Computed values

formula; symmetry; system; theory; remark; result
the aqueous cleavage of the Si-N bond of SiF3-N(SiH3)2 (a cluster model of silicon nitride) by HF2⁻; -; 2 further explicit waters, etchant at 1 mol/L, associative path; ωB97M-V/C-PCM//B3LYP-D4; this method missed its lab check; "Gibbs free energy of the reactant complex relative to the separated reactants at 25 °C 27.3 kJ mol⁻¹; ΔG_TS1 referenced to the separate reactants (Si–F bond making and H transfer, T = 25 °C) 27.7 kJ mol⁻¹; G_rel of the 1st intermediate (adduct, T = 25 °C, referenced to separated reactants) -23.3 kJ mol⁻¹; free energy of the Si–F bond-forming/H-transfer transition state TS2 at 25 °C relative to the reactants at infinite separation 6.0 kJ mol⁻¹; Gibbs energy ΔG of the 2nd intermediate (addition complex) relative to the infinitely separated reactants at 25 °C 10.1 kJ mol⁻¹; ΔG(separated reactants → TS3) at 25 °C with 2 H transfers in TS3 30.5 kJ mol⁻¹"
theta-Al2O3; -; V_O center, O site type: 3 × Al at mean 1.79 Å, spin polarization 0 μB at q = 0 and 1 μB at q = -1; r²SCAN; "one charge would lose its carrier to a band; such values missed their lab check"; "relaxation energy in charge state 0, from the equilibrium geometry of charge state -1 1.21 eV; S (q = 0, from the q = -1 geometry) 18; effective harmonic phonon energy of the q = 0 potential energy curve in the 0/-1 configuration coordinate diagram 58 meV; effective harmonic phonon energy of the q = -1 potential energy curve in the 0/-1 configuration coordinate diagram 57 meV; emission bandwidth at 0 K for hole capture by a center of charge -1 0.70 eV"
reaction Si2H6* + Cl* → SiH3SiH2* + HCl* on Si-terminated MnP-type RhSi(011) (axes b < a < c) precovered with 8.8 Cl per nm²; -; A = 1.58 nm²; r²SCAN+rVV10//rev-vdW-DF2; "the same calculation in rev-vdW-DF2 missed its lab check on clean surfaces' barriers; an adsorbed state may be short-lived; DFT didn't follow the whole path"; reverse E_a relative to isolated adsorbed products 1.14 eV
product complex (PC) for RhCl(CO)2 + HBr → RhBr(CO)2 + HCl (protolysis, gas phase); -; spin singlet; r²SCAN-D4//ωB97X-D3(BJ); not checked against measurements; enthalpy at 298 K with respect to the infinitely separated reactants -95.0 kJ mol⁻¹
amorphous phase of In-Ga-Zn-O with 2:3:1 cation stoichiometry; -; O atom (bonded to 2 In and 1 Zn at 1.89 to 2.20 Å), non-defective cell, melt-quench realization 3; r²SCAN; "such values missed their lab check; a learned potential made the glass"; "¹⁷O quadrupole coupling constant (C_Q) 6.87 MHz; electric-field-gradient (EFG) asymmetry η 0.67"
InP; -; Be_In–Mg_In complex, charge 0, Cs symmetry, local vibrational mode: the 8th highest of 11 found about its light atoms, in a phonon gap; r²SCAN; "the defect has a further local mode, which wasn't calculated; further local modes may be missing"; "kinetic energy fraction of the mode localized on the larger contributor of the 2 P neighbors at 2.19 Å from the defect Be 0.27; kinetic energy fraction of the mode localized on the smaller contributor of the 2 P neighbors at 2.19 Å from the defect Be 0.23; kinetic energy distribution (KED) fraction for the Be atom in the defect 0.12; fraction of the mode's kinetic energy on a P atom 2.21 Å from the defect's Be atom 0.04; fraction of the mode's kinetic energy on a P atom 2.24 Å from the defect's Be atom 0.04"
PtSi; Pnma; N at a vacancy of Pt near Pt on Si's site; RPBE + defect scattering theory; "not checked against measurements; the crystal distorts easily, so it may depend on the cell; may depend on the cell's size"; average residual resistivity per at.% over crystal directions, dilute limit 61.4 μΩ cm per at.%
tetragonal MgF2; -; Ar_i center, chemical potentials referenced to the elemental phases; rev-vdW-DF2 with HSE06 band edges; "a lower state may be missing; not checked against measurements"; "formation energy with the Fermi level at midgap 4.78 eV; most stable charge state with the Fermi level at midgap 0.00 e"